Simulation summary

Q: What does HSE06+D3(BJ) give for an interstitial O defect in the near-interface region of an amorphous HfO₂/monolayer WSe₂ stack (0.2 Å into the monolayer WSe2 from interface 1, bonded to 1 Hf + 1 Se at charge 0, bonded to 3 Hf at charge -2) (remark: one site in one model; a metastable level; this method missed its lab check)?
A: The E(0/-1) − E_v, 1L-WSe₂ is 1.15 eV, the (0/-1) thermodynamic charge transition level referenced to the conduction-band minimum of monolayer WSe₂, positive downward is 0.60 eV, the 0/-1 CTL referenced to the VBM of amorphous HfO₂ is 3.52 eV and the depth of the (0/-1) defect level below the conduction band edge of amorphous HfO₂ is 2.04 eV.

Q: What does r²SCAN+rVV10 give for an interstitial H defect in the near-interface region of an amorphous Al₂O₃/monolayer WSe₂ stack (3.3 Å inside a-Al₂O₃ from interface 2, coordinated by 1 O (q = +1) or 2 Al (q = -1)) (remark: one site in one model; includes a wider rearrangement of the stack; the same calculation in HSE06 missed its lab check)?
A: The E(+1/-1) − E_v, 1L-WSe₂ is 0.98 eV.